{"compound": "PtCoNiSi₆", "space_group": "Imm2, No. 44", "method": "MS2", "remark": "doubtful: it includes the strain energy of another functional's geometry", "formation energy from the elements [eV atom⁻¹]": -0.27}